First-principles data

revPBE predicts that GaVCGe (P3m1) (at 4.5 GPa) has an electronic density of states near the Fermi level (within about 0.2 eV) of 0.572 states/eV per atom and a spin polarization ratio near the Fermi energy of 9.21 %.